Compound & Case & Theory & Remark & E$_{barrier}$/A for interlayer sliding [meV/Å²] & Monolayer C$_{11}$^2D [N/m] & Monolayer C$_{12}$^2D [N/m] \\
\hline
Te/Te-interfaced GaSe-type Ga$_2$SeTe bilayer, atomic planes Se-Ga-Ga-Te-Te-Ga-Ga-Se from the bottom, sliding AbbA BccB to AbbA CaaC & stacking written from the bottom layer up, anion sites capitalized & r2SCAN+rVV10 & not checked against measurements & 1.149 & 72.2 & 17.4 \\